formula, case, method, remark, "ε(+5/+4) − E_VBM, a-La2O3 [eV]"
defect complex of an oxygen vacancy and an added nitrogen atom near the a-La2O3/a-SiO2 heterointerface, "in the amorphous La2O3, 1.8 Å away from interface 1", TASK, one site in one model; the passivant doesn't stay bonded at the defect; the defect moves or rebonds away from this site; includes a wider rearrangement of the stack; an unsure charge correction; its depth differs with its charge; the same calculation in HSE06 missed its lab check, 1.52